C at the [0001]-tilt Σ7 (21-30) symmetric grain boundary in hcp Ru, number of solute atoms per unit GB area = 1.64 nm⁻² / GGA-PBEsol (remark: the same calculation in r2SCAN missed its lab check) / ΔE_seg of the lowest-energy segregation site vs. the most stable bulk Ru site (negative = favourable): -1.30 eV